At the r²SCAN+rVV10 level, the etch step (*Ge)2(*GeH)Ge(SH) + HF(g) + H2O(g) → (*Ge)(*GeH)GeF(SH) + *GeH + H2O(g) (HF breaking the Ge-Ge back bond, with H2O as the proton's relay) on Ge(100)-(2×1) with one SH and one H on each dimer, all SH on the same side of the dimer row (site Ge coordinated initially by S (2.26 Å) plus Ge (2.45, 2.46, 2.50 Å), 1.28 nm² surface cell) (remark: not checked against measurements) shows a co-adsorption energy of both molecules before reaction (negative if bound) of -1.11 eV, a reaction energy (from the separated reactants to the separated products) of 0.37 eV, a reaction energy (from the separated reactants to the separated products, at the best site found) of 0.13 eV and a reaction energy (from the separated reactants to the adsorbed products, before desorption) of -0.14 eV.
At the r²SCAN level, Mo(Ga) Σ3 (112)/[1-10] symmetric tilt grain boundary, bcc Mo host with Ga at the boundary (on the most open Mo site of the GB, 1 solute/0.73 nm²) (remark: this method missed its lab check) shows a segregation energy from a substitutional site in bulk Mo (negative if bound) of -0.03 eV.
According to r²SCAN, the Ta_Hf-C_O complex in ferroelectric orthorhombic HfO2 (charge state +3, 3-fold coordinated O site, C1 symmetry) has a mean distance from C to 2 O neighbours (for the defect's C) of 1.501 Å and a net spin moment of 0 μB.
According to r²SCAN, an In atom (bonded to 5 O at 2.06 to 2.28 Å) in amorphous In-Ga-Zn oxide (In:Ga:Zn = 3:1:1) (defect-free, quenched sample 6) (remark: such values missed their lab check, which had only other elements; a learned potential made the glass) has a quadrupole coupling C_Q of ¹¹⁵In of -302 MHz and a field-gradient asymmetry η of 0.49.
At the B3LYP-D4/C-PCM level, the 2nd intermediate of water, aided by H3PO4, cleaving the Si–Ge bond of Si(OH)3–GeH3 (cluster model, SiGe) in aqueous solution (3 further explicit waters, etchant at 1 mol/L, associative path; at this point: with the bond broken and a new group on the center) shows a Si-Ge distance (bond to the leaving group) of 4.154 Å.
At the PBEsol ΔSCF on r²SCAN geometries level, a Hf atom (bonded to 4 O at 1.94 to 2.16 Å and 1 N at 2.02 Å; 2.0 Å from the defect's centre; 2.9 Å into the monoclinic HfO2(001) from the electrode's outer plane) at an O vacancy (2.0 Å into the monoclinic HfO2(001) from the electrode's outer plane) in a stack of m-HfO2(001) between two TaN(001) contacts (remark: atoms' shifts narrowly missed their lab check; one small model of the interface; the stack has a lower, rebuilt form; atoms move off their sites; without the defect, a final state screened by an electron from the metal, up to 1 eV under the poorly screened one; a final state screened by an electron from the metal, up to 1 eV under the poorly screened one; the frozen core made Hf's shifts 21% too large in test molecules) shows a core-level Hf 4f binding-energy shift (relative to the same atom without the defect) of -0.23 eV, an initial-state part of the Hf 4f shift (relative to the same atom without the defect) of -0.40 eV and a final-state (screening) part of the Hf 4f shift (relative to the same atom without the defect) of 0.17 eV.
At the RPBE//rev-vdW-DF2 level, the reaction CHCCHCO* → CHCCH* + CO* on Rh(100) shows an activation barrier from the adsorbed reactant of 0.65 eV and an energy of the transition state relative to the gas-phase reactant of -2.46 eV.
At the rev-vdW-DF2 level, Rh in place of one Si atom 4.1 Å below the Si-terminated NbSi2(10-12) surface shows a height of Rh above the clean surface's top atoms of -3.98 Å, a displacement of Rh from the lattice site of 0.16 Å, a distance from Rh to the nearest Si of 2.48 Å, a distance from Rh to the nearest Nb of 2.66 Å, a Bader charge of Rh of -0.87 e and a largest displacement of a host atom of 0.23 Å.
According to ωB97M-V//ωB97X-D3(BJ), the post-reaction complex of the abstraction Ta(CH3)3Cl2 + NH2 → Ta(CH2)(CH3)2Cl2 + NH3 in the gas phase (doublet state) (remark: not checked against measurements) has an enthalpy at 298 K relative to the separated reactants of -88.7 kJ/mol.
According to spin-polarized r²SCAN+rVV10 on geometries relaxed without spin, a shorted capacitor of wurtzite Al0.86Sc0.14N (0001) between Nb-ended NbN(111) electrodes (8 cation planes thick, ordered alloy with zigzag chains of the rarer cation, rock-salt NbN strained to fit the film, abrupt single-domain model) (remark: the same calculation in r2SCAN+rVV10 missed its lab check; includes any change in the interface's bonding) has a change in the electron barrier on polarization switching (pointing away from the electrode minus toward it) of -1.02 eV.
At the r²SCAN ΔSCF on HSE06+D3(BJ) geometries level, an O atom (bonded to 3 Si at 1.76 to 1.80 Å; 4.4 Å from the defect's centre; 5.5 Å into the amorphous SiO2 from the interface) at an O vacancy (charge +2; 1.8 Å into the amorphous SiO2 from the interface) in a stack of a-SiO2 on monolayer MoS2 (remark: atoms' shifts narrowly missed their lab check; one small model of the interface; includes a wider rearrangement of the stack) shows a core-level O 1s binding-energy shift (relative to the mean line inside the amorphous SiO2 without the defect) of 3.42 eV.
At the r²SCAN level, B on Al's site next to Hf on Al's site in wurtzite AlN (space group P63mc) (in its lowest form at each charge) (remark: the spin is unsure; not checked against measurements) shows a lowest principal value of the elastic dipole (positive if it expands the crystal) (charge -1, Fermi level at the valence band top) of -3.6 eV, a middle principal value of the elastic dipole (positive if it expands the crystal) (charge -1, Fermi level at the valence band top) of 8.2 eV and a highest principal value of the elastic dipole (positive if it expands the crystal) (charge -1, Fermi level at the valence band top) of 18.9 eV.
At the PBEsol on HSE06 geometries level, the Te_Si-Pt_Si complex in diamond cubic Si (charge +1, spin 1/2, about Cs symmetry, nucleus: Si with 4 Si at 2.35 to 2.37 Å, 3.88 Å from the atom with the most spin, mean of 2 alike) shows a net spin on the atom (in its Voronoi cell) of 0.036 electrons.
According to r²SCAN+rVV10 with HSE06 band edges, B_i in B1 PbSe (under the most favourable growth conditions for the dopant, Δμ_B = 0 eV relative to the elemental phase) (remark: a lower state may be missing; not checked against measurements) has a formation energy with Fermi level at valence band top (charge +3) of 1.54 eV, a formation energy with Fermi level at valence band top (charge +2) of 2.12 eV, a formation energy with Fermi level at valence band top (charge +1) of 2.70 eV and a formation energy with Fermi level in mid gap of 2.62 eV.
At the ωB97M-V//ωB97X-D3(BJ) level, gas-phase SiHCl3 oxidative addition to the (acac)Rh fragment giving (acac)RhH(SiCl3) (acac: acetylacetonate) (remark: this method missed its lab check on transition metals' reaction enthalpies; a ground state's spin is unsure; the bond is only partly broken in the product) shows a reaction enthalpy at 298 K of -191.6 kJ/mol, a Gibbs energy of reaction at 100 °C and 1 bar of -120.2 kJ/mol, a Gibbs energy of reaction at 200 °C and 1 bar of -100.2 kJ/mol, a Gibbs energy of reaction at 300 °C and 1 bar of -80.3 kJ/mol and a Gibbs energy of reaction at 400 °C and 1 bar of -60.5 kJ/mol.
At the r²SCAN on r²SCAN+rVV10 geometries level, a surface Ti atom (bonded to 5 O, and to O of the adsorbate; 2.6 Å below the adsorbate-free surface's top heavy atom) beside intact adsorbed MeOH on chlorinated rutile TiO2(110), with 2.6 terminal Cl and 2.6 bridging Cl per nm² (adsorbate coverage of 0.87 per nm²) (remark: less sure, as electrons probably drifted into a level that the hole pulls down) shows a Bader charge of Ti (with the core hole, counting its charge) of 2.12 e.
At the HSE06 level, Hf on Al's site next to a vacancy of Al in rhombohedral LaAlO3 (space group R-3c) (in its lowest form at each charge) (remark: rough, as the host's stress is far from linear; not checked against measurements) shows a relaxation volume (charge -2, Fermi level at the valence band top) of 24.1 Å³, a relaxation volume (charge -2, Fermi level at the conduction band bottom) of 27.0 Å³, a slope of the formation energy with tensile biaxial strain in the (001) plane (charge -2, Fermi level at the valence band top) of -486 meV/%, a slope of the formation energy with tensile strain under uniaxial stress along [100] (charge -2, Fermi level at the valence band top, minimum over orientations) of -120 meV/% and a slope of the formation energy with tensile strain under uniaxial stress along [100] (charge -2, Fermi level at the valence band top, maximum over orientations) of -99 meV/%.
At the ωB97M-V/SMD//B3LYP-D4 level, the aqueous cleavage of the Ga-Sb bond of GaCl2(H2O)-SbH2 (a cluster model of GaSb) by OH⁻ (3 further explicit waters, etchant at 1 mol/L, hydrolysis) (remark: this method missed its lab check; the metal has fewer neighbors than in many solids, so may react far more easily than its film; the metal may hold too few waters; ωB97M-V's barriers on metals are below measured ones) shows a gas-phase electronic part of the Gibbs energy barrier at 25 °C of 87.3 kJ/mol, a continuum solvation part of the Gibbs energy barrier at 25 °C of 11.8 kJ/mol, a zero-point part of the Gibbs energy barrier at 25 °C of -2.3 kJ/mol, a thermal enthalpy part of the Gibbs energy barrier at 25 °C of -3.5 kJ/mol and an entropic (-TΔS) part of the Gibbs energy barrier at 25 °C of 5.7 kJ/mol.
At the HSE06 level, the Hf_Si-Hf_Si complex in β-Si3N4 (charge -1, spin 1/2, about C1 symmetry, nucleus: Si with 4 N at 1.67 to 1.77 Å, 3.07 Å from the atom with the most spin) (remark: the isotropic part lacks core polarization) shows a principal ²⁹Si hyperfine value (smallest in size) of -17.5 MHz, a principal ²⁹Si hyperfine value (middle in size) of -17.8 MHz and a principal ²⁹Si hyperfine value (largest in size) of -23.1 MHz.
At the HISS level, N on O's site near the interface of amorphous Al2O3 on amorphous InGa3Zn2O8 (0.7 Å into the amorphous Al2O3 from interface 1, at a site bonded to 3 Al) (remark: one site in one model; shallow levels aren't counted; includes a wider rearrangement of the stack; a more oxidized form may be more stable; a charge that is stable in HSE06 wasn't tried in r2SCAN) shows a stable charge with the Fermi level at the VBM of amorphous InGa3Zn2O8 of 5 e and a stable charge with the Fermi level at the CBM of amorphous InGa3Zn2O8 of -1 e.
At the level of a mean-field microkinetic model on optB88-vdW//rev-vdW-DF2 (worse than guessing on published processes), thermal ALD of Ni2Al3 on Al-terminated Ni2Al3(10-11) from NiCp2, then AlI3, then H2 (doses: 10 Pa for 2 s then 100 Pa for 10 s then 100 Pa for 10 s, with 5 s purges) (remark: this model missed its lab check; the model has no sink for the precursor's carbon, so any that stays limits growth; no growth of Ni2Al3, with solid C favoured; that may be false, as this functional puts deposition too far uphill) shows a net Al growth per cycle (200 °C) of 0.00 atoms/nm², a net Ni growth per cycle (200 °C) of 0.0084 atoms/nm², a net Al growth per cycle (300 °C) of 0.00 atoms/nm², a net Ni growth per cycle (300 °C) of 0.00 atoms/nm², a net Al growth per cycle (400 °C) of 0.031 atoms/nm² and a net Ni growth per cycle (400 °C) of 0.040 atoms/nm².
At the r²SCAN molecular dynamics level, one impact of a neutral 25 eV Xe atom on bare W(110) (incident along the normal, aimed at a point 0.1 Å from the highest W atom, on a line that passes 0.10 Å from W at the top and 1.48 Å from W 2.1 Å below the top, slab at 0 K, depths below the host's highest atom, negative above it) (remark: one trajectory, not a mean) shows a kinetic energy of the slab (at 1.3 fs) of 0.00 eV, a kinetic energy of the slab (at 11.6 fs) of 0.00 eV, a kinetic energy of the slab (at 22.3 fs) of 0.00 eV, a kinetic energy of the slab (at 33 fs) of 0.00 eV, a kinetic energy of the slab (at 44.1 fs) of 0.12 eV and a kinetic energy of the slab (at 54.9 fs) of 6.37 eV.
At the HSE06 level, polar orthorhombic (Pca21) Hf0.25Zr0.75O2 with Gd on 6.25% of the cation sites and compensating vacancies on 1.56% of the O sites (stress-free, one quasi-random Zr23Hf7Gd2O63 cell, single domain, axis 1 the long one and 3 along the polarization as counted from fluorite) (remark: not checked against measurements) shows a piezoelectric constant d33 of -1.6 pm/V, a piezoelectric constant d31 of -3.6 pm/V, a piezoelectric constant d32 of -2.5 pm/V, a piezoelectric constant d15 of -3.8 pm/V, a piezoelectric constant d24 of 6.8 pm/V and a piezoelectric constant d33,f of a clamped film (along c) of -3.39 pm/V.
According to HSE06 on r²SCAN geometries, an O atom (bonded to 2 Ga and 1 Zn; 2.85 Å from the defect) at an O vacancy holding one H (charge +1; as H on metal; the missing O was bonded to 1 Ga and 3 Zn; nearest metals Ga at 1.9 Å, Zn at 2.1 Å, Zn at 2.7 Å, Ga at 2.8 Å and Zn at 3.1 Å) in amorphous ternary oxide containing gallium and zinc in a mole ratio of 1 to 1 (remark: such values missed their lab check; a learned potential made the glass) has a quadrupole coupling C_Q of ¹⁷O of 5.69 MHz.
At the HSE06 level, missing oxygen atom in amorphous In-Ge oxide with an In-to-Ge atomic ratio of 5:1 (5-site average, local environment of the O site: 3 In) (remark: a learned potential made the glass; probably too shallow; leaves out levels buried in the valence band; some of its traps are shallow in r2SCAN, and may ionise in a larger cell) shows a filled Kohn-Sham defect level relative to the conduction band minimum (charge 0) of -1.05 eV.
At the r²SCAN with HSE06 band edges level, Ca_W in WO3 (space group P21/c) (remark: a further charge may be stable) shows a highest stable charge of -2 e and a lowest stable charge of -4 e.
At the DD-PBE0 + transition-state theory with r²SCAN prefactors level, H interstitial defect in a low-density amorphous InGaZnO4 network (5.24 g cm⁻³) (structure 2, 168 atoms per cell) (remark: a learned potential made the glass; the activation energy is too high, to judge by measurements) shows a log10 of the defect's diffusivity in cm²/s (at 100 °C, Fermi level at the conduction band minimum, with trapping at charge -1) of -16.9, a log10 of the defect's diffusivity in cm²/s (at 200 °C, Fermi level at the conduction band minimum, with trapping at charge -1) of -13.5, a log10 of the defect's diffusivity in cm²/s (at 300 °C, Fermi level at the conduction band minimum, with trapping at charge -1) of -11.3 and a log10 of the defect's diffusivity in cm²/s (at 400 °C, Fermi level at the conduction band minimum, with trapping at charge -1) of -9.9.
At the PBEsol ΔSCF on r²SCAN geometries level, the Ti_Hf-Sr_Hf complex in ordered Hf0.5Zr0.5O2 (space group Pc) (polar orthorhombic phase, Hf and Zr in alternate (001) planes, charge -2, atom: Sr with 8 O at 2.26 to 3.05 Å, part of the defect) (remark: such values missed their lab check, which had only other elements) shows a core-level Sr 3d binding-energy shift (relative to Sr on Hf's site at charge -2) of 0.16 eV.
At the HSE06 level, the Na_Zn-Li_Zn complex in wurtzite ZnO (charge -1, spin 1/2, about C1 symmetry, nucleus: O with 2 Zn at 1.99 to 2.01 Å, 1 Li at 2.04 Å and 1 Na at 2.28 Å, with the most spin) shows a principal ¹⁷O hyperfine value (smallest in size) of 75.3 MHz, a principal ¹⁷O hyperfine value (middle in size) of 77.2 MHz, a principal ¹⁷O hyperfine value (largest in size) of -298 MHz and a core-polarization part of the isotropic ¹⁷O hyperfine coupling of 107 MHz.
At the r²SCAN+rVV10 level, monolayer SnSiSeTe in the SnS structure (Si, Se above, Sn, Te below) (homogeneous switching at fixed cell) (remark: not checked against measurements; the gap closes away from the polar form, so it's sensitive to the k-mesh) shows a switching barrier of 706.39 meV per 4-atom cell.
At the RPBE level, fluorite CoSi2 Σ9 (221)[1-10] symmetric tilt grain boundary with Cl replacing Co (segregant areal density 0.79 nm^-2) (remark: not checked against measurements; the solute's site lies off the boundary plane) shows a segregation energy from the same sort of site in bulk CoSi2 (negative if bound) (most stable site) of -0.06 eV.
At the HSE06//r²SCAN+rVV10 level, the reaction HBr(g) → HBr(surface, split or whole) on initially clean, siloxane-terminated α-quartz SiO2(0001) surface after adsorption of 3.5 HBr molecules per nm² (1.44 nm^2 surface supercell) (remark: not checked against measurements; a rebuilt layer, which a real surface needn't reach) shows a mean reaction energy (from 2.8 per nm² up to this coverage) of -0.16 eV.